Within r2SCAN+rVV10, monoclinic Cs$_2$Mg$_2$Te$_3$ [No. 12] is found to have a volume of 40.0 Å³/atom. Cu2BeGeS4 [I-42m] was studied in r2SCAN, where its volume equals 17.1 Å³/atom. Within r2SCAN, ThNCl [P4/nmm] is found to have a volume of 19.5 Å³/atom. hexagonal ordered TiSb$_{0.5}$P$_{0.5}$ [No. 194] was studied in PBEsol, where its volume equals 17.5 Å³/atom. cubic Ti$_6$Ga$_2$O [No. 225] was studied in r2SCAN, where its volume equals 14.7 Å³/atom. orthorhombic HgCd$_2$Se$_3$ [No. 43] was studied in r2SCANh, where its volume equals 28.9 Å³/atom. ZrMoO5 [C2/c] was studied in r2SCANh, where its volume equals 16.4 Å³/atom. Within r2SCAN+rVV10, orthorhombic MgBe$_2$Te$_3$ [No. 36] is found to have a volume of 25.7 Å³/atom.